HfZrNi6 in P-6m2, -1% biaxial strain in the (10-10) plane / DFT (PBEsol) / cell length c: 4.199 angstrom / ρ_calc: 10.45 g cm⁻³ / mean distance to the closest neighbouring atom: 2.476 angstrom / shortest center-to-vertex distance in the Zr coordination polyhedron: 2.585 angstrom / maximum first-shell bond length around zirconium: 2.646 angstrom / out-of-plane strain ε⊥ for the (10-10) orientation: 0.871 %
In3GaSe3S in P3m1, -1.2% biaxial strain in the (0001) plane / PBE+D3(BJ) / mean atomic volume: 26.8 Å³ per atom
In3GaSe4 in #97 / PET-OMAD-S (machine-learned potential) / E_f: -0.38 eV atom⁻¹
Ti4W3IrSi8 in #6, P = 8 GPa / DFT (LDA) / mean atomic volume: 13.4 Å³ per atom
NaIn in #12 / DFT (LDA) / density of states N(E) averaged over approximately EF ± 0.2 eV: 0.450 states/eV per atom
Zn3O4 in Fd-3m / DFT (PBEsol) / lattice parameter a: 8.407 angstrom / mean radius of the first coordination shell around the zinc site: 2.011 angstrom
Sb2Te3 in #166, under biaxial strain of -2% in the (0001) plane / optB88-vdW / softest optical mode frequency at q = 0 (negative if unstable): 48.53 cm⁻¹
Al6P4SbAs in #8 / DFT (PBEsol) / mean atomic volume: 22.1 Å³ per atom